First-principles data

Crystal  Symmetry  Theory  rms Fermi velocity [10⁵ m/s]
Nb₄NiGe  P4/mcc, tetragonal  r²SCAN  2.05
CaPtSi  P2₁3, cubic  r²SCAN  6.15